amorphous WO3 with 4.1 OH per nm² (a model of tungsten's native oxide) versus methylated amorphous SiO2 (a model of SiOCH), with 2.8 Si-CH3 and 1.4 OH per nm², initial uptake of bis(ethylcyclopentadienyl)ruthenium after the inhibitor bis(dimethylamino)dimethylsilane (100 Pa; a layer with a one-molecule gap in each cell wherever it stays, which leaves SiOCH with none), gas-phase precursor at a pressure of 10 Pa by transition-state theory on rev-vdW-DF2//r²SCAN+rVV10 (no better than guessing on published processes) (remark: this method missed its lab check on sticking probabilities; first steps on ideal surfaces, not a film's selectivity; one patch of a glass that a learned potential made; the limits are for a further step that takes 1 s or no time; the slab may have a lower form; this approach missed its lab check on selectivity; uptake on SiOCH may be too high; uptake on oxidised W is rough) → lower limit of log10(uptake rate on oxidized W / uptake rate on SiOCH) at 150 °C 1.1, upper limit of log10 of the uptake rate on oxidised W over that on SiOCH at 150 °C 4.1